DFT results

According to r2SCAN+rVV10 with HSE06 band edges, the Nd2O3(01-11)/MoSe2(0001) interface, fit 2 (remark: 4f levels left out) has a valence band lineup (Nd2O3 measured from MoSe2) of -1.12 eV and a conduction band lineup (Nd2O3 measured from MoSe2) of 2.76 eV.
At the r2SCAN+rVV10 with HSE06 band edges level, the B6O(10-11)/MgSe(100) interface shows a valence band lineup (B6O measured from MgSe) of 0.788 eV and a conduction band lineup (B6O measured from MgSe) of 1.05 eV.
According to r2SCAN+rVV10 with HSE06 band edges, the RuAl2(001)/CdTe(111)B interface, fit 2 has a valence band lineup (RuAl2 measured from CdTe) of 1.21 eV and a conduction band lineup (RuAl2 measured from CdTe) of 0.514 eV.
At the r2SCAN+rVV10 with HSE06 band edges level, the Zr3GeO8(101)/Lu2WO6(100) interface shows a valence band lineup (Zr3GeO8 measured from Lu2WO6) of 0.400 eV and a conduction band lineup (Zr3GeO8 measured from Lu2WO6) of 1.37 eV.
At the r2SCAN+rVV10 with HSE06 band edges level, the MgB9N(0001)/RbF(100) interface shows a valence band lineup (MgB9N measured from RbF) of 4.98 eV and a conduction band lineup (MgB9N measured from RbF) of -0.406 eV.
According to r2SCAN+rVV10 with HSE06 band edges, C2/c SrGa4O7(110) on I4/mmm BaO2(001) has a valence band lineup (SrGa4O7 measured from BaO2) of -0.601 eV and a conduction band lineup (SrGa4O7 measured from BaO2) of -0.0830 eV.
According to r2SCAN+rVV10 with HSE06 band edges, the Sr3GaN3(0001)/PbF2(111) interface has a valence band lineup (Sr3GaN3 measured from PbF2) of 2.89 eV and a conduction band lineup (Sr3GaN3 measured from PbF2) of -1.12 eV.
According to r2SCAN+rVV10 with HSE06 band edges, the InGaP2(100) [zincblende (110)]/CaSe(100) interface has a valence band lineup (InGaP2 measured from CaSe) of 0.415 eV and a conduction band lineup (InGaP2 measured from CaSe) of -0.651 eV.
At the r2SCAN+rVV10 with HSE06 band edges level, R-3m RbHoO2(10-14) on Fd-3m Si(111) (remark: 4f levels left out) shows a valence band lineup (RbHoO2 measured from Si) of -3.86 eV and a conduction band lineup (RbHoO2 measured from Si) of 0.0885 eV.
According to r2SCAN+rVV10 with HSE06 band edges, the PbSe(110)/Ba3SiO5(112) interface has a valence band lineup (PbSe measured from Ba3SiO5) of 0.192 eV and a conduction band lineup (PbSe measured from Ba3SiO5) of -4.44 eV.
At the r2SCAN+rVV10 with HSE06 band edges level, the RbI(100)/Sr3GeO(010) interface, fit 3 shows a valence band lineup (RbI measured from Sr3GeO) of -4.29 eV and a conduction band lineup (RbI measured from Sr3GeO) of -0.341 eV.
According to r2SCAN+rVV10 with HSE06 band edges, the Al4C3(0001)/trigonal La2O3(0001) interface has a valence band lineup (Al4C3 measured from La2O3) of 1.98 eV and a conduction band lineup (Al4C3 measured from La2O3) of -1.15 eV.
At the r2SCAN+rVV10 with HSE06 band edges level, the CdZnTe2(100) [zincblende (110)]/tetragonal GeO2(110) interface shows a valence band lineup (CdZnTe2 measured from GeO2) of 3.09 eV and a conduction band lineup (CdZnTe2 measured from GeO2) of 0.872 eV.
At the r2SCAN+rVV10 with HSE06 band edges level, Fm-3m LaN(100) on Fm-3m BaO(100) shows a valence band lineup (LaN measured from BaO) of 1.65 eV and a conduction band lineup (LaN measured from BaO) of -0.937 eV.
According to r2SCAN+rVV10 with HSE06 band edges, the YOF(0001)/TiO2(110) (P4_2/mnm) interface has a valence band lineup (YOF measured from TiO2) of -0.349 eV and a conduction band lineup (YOF measured from TiO2) of 2.94 eV.
According to r2SCAN+rVV10 with HSE06 band edges, the Na2PtO2(001)/SiC(110) (F-43m) interface has a valence band lineup (Na2PtO2 measured from SiC) of -1.96 eV and a conduction band lineup (Na2PtO2 measured from SiC) of -0.999 eV.
According to r2SCAN+rVV10 with HSE06 band edges, the Zn2SnO4(101) [spinel (111)]/TbVO4(110) interface (remark: 4f levels left out) has a valence band lineup (Zn2SnO4 measured from TbVO4) of 2.19 eV and a conduction band lineup (Zn2SnO4 measured from TbVO4) of 0.550 eV.
According to r2SCAN+rVV10 with HSE06 band edges, Pm-3m LaAlO3(110) on I-42d CuGaS2(101), fit 2 has a valence band lineup (LaAlO3 measured from CuGaS2) of -2.53 eV and a conduction band lineup (LaAlO3 measured from CuGaS2) of 0.158 eV.
According to r2SCAN+rVV10 with HSE06 band edges, the AgAlO2(11-20)/SnO2(100) interface has a valence band lineup (AgAlO2 measured from SnO2) of 1.56 eV and a conduction band lineup (AgAlO2 measured from SnO2) of 1.59 eV.
According to r2SCAN+rVV10 with HSE06 band edges, the In4Se3(100)/SrTiO3(100) interface has a valence band lineup (In4Se3 measured from SrTiO3) of 2.08 eV and a conduction band lineup (In4Se3 measured from SrTiO3) of -0.633 eV.
At the r2SCAN+rVV10 with HSE06 band edges level, the BiF3(101)/Ge(111) interface shows a valence band lineup (BiF3 measured from Ge) of -5.12 eV.
At the r2SCAN+rVV10 with HSE06 band edges level, the SrZn2P2(0001)/MoO3(100) interface shows a valence band lineup (SrZn2P2 measured from MoO3) of 2.84 eV and a conduction band lineup (SrZn2P2 measured from MoO3) of 1.08 eV.
According to r2SCAN+rVV10 with HSE06 band edges, the NaHF2(11-20)/MoSe2(0001) interface has a valence band lineup (NaHF2 measured from MoSe2) of -4.49 eV and a conduction band lineup (NaHF2 measured from MoSe2) of 3.52 eV.
At the r2SCAN+rVV10 with HSE06 band edges level, the CrCl3(0001)/MoSe2(0001) interface shows a valence band lineup (CrCl3 measured from MoSe2) of -2.91 eV and a conduction band lineup (CrCl3 measured from MoSe2) of -0.394 eV.